LAK gives a neutral H interstitial in InAl4PAs4 (space group Imm2) (50-atom cell, from the pure elements) (remark: doubtful: it includes the strain energy of another functional's geometry) a formation energy E_f of 2.30 eV.
rev-vdW-DF2 predicts that a neutral Hf-on-Ti antisite (next to 4 S and 2 Se) in a sheet of Hf3Ti2S4Se6 (30-atom cell, from the pure elements) (remark: doubtful: it includes the strain energy of another functional's geometry) has a formation energy E_f of -0.95 eV.
r²SCAN+D3(BJ)-ATM gives V_Sn⁰ (8-fold site) in monoclinic intermetallic In5Ga2Sn4 (space group #12) (33-atom supercell, referenced to the pure elements) a formation energy E_f of 0.25 eV.
PET-OMAD-S (machine-learned potential) gives V_Sc⁰ in tetragonal intermetallic ScRhCu2 (space group #123) (32-atom supercell, referenced to the pure elements) a formation energy E_f of 3.31 eV.
DFT (r2SCAN) predicts that H_i⁰ in trigonal PdCaSeO6 (space group #149) (27-atom supercell, referenced to the pure elements) has a formation energy E_f of -0.20 eV.
DFT-PBEsol predicts that a neutral Te-on-Hg antisite (site 2 of 3) in Cd4Hg3Te7 (space group Imm2) (28-atom cell, from the pure elements) has a formation energy E_f of 1.55 eV.
hybrid DFT (HSE06) gives C_i⁰ in tetragonal intermetallic Cr8Ru (space group #139) (ruthenium-rich, 27 atoms/cell) (remark: doubtful: it includes the strain energy of another functional's geometry) a formation energy E_f of 1.54 eV.
DFT (r2SCAN) gives a neutral Rh-on-Mg antisite in MgMnRh2 (space group P4/mmm) (32-atom cell, from the pure elements) a formation energy E_f of 2.04 eV.
DFT-PBEsol predicts that a neutral Ge-on-Pt antisite in LaPt4Ge12 (space group Im-3) (34-atom cell, from the pure elements) has a formation energy E_f of 1.55 eV.
r²SCAN+D3(BJ)-ATM predicts that Ag_Na⁰ in tetragonal Ag2NaPS4 (space group #121) (32-atom supercell, referenced to the pure elements) (remark: doubtful: it includes the strain energy of another functional's geometry) has a formation energy E_f of 2.55 eV.
DFT-PBEsol predicts that Al_Cu⁰ in hexagonal intermetallic YCu3Al2 (space group #191) (54-atom supercell, referenced to the pure elements) has a formation energy E_f of -0.17 eV.
r²SCAN+rVV10 predicts that a neutral Al vacancy in Mg2NiAl3 (space group P63/mmc) (36-atom cell, from the pure elements) (remark: doubtful: it includes the strain energy of another functional's geometry) has a formation energy E_f of 1.12 eV.